tetragonal intermetallic Ti₅VAu₂ [P-4m2] by r2SCAN meta-GGA → calculated band gap with spin-orbit coupling 0.00 eV